Computed values

compound	space group	theory	remark	mixing energy relative to Ba3SSe2 and Sr3SSe2 in the P-3m1 structure [meV per atom]
BaSr5S2Se4	Cm	LDA	doubtful: it includes the strain energy of another functional's geometry	8.294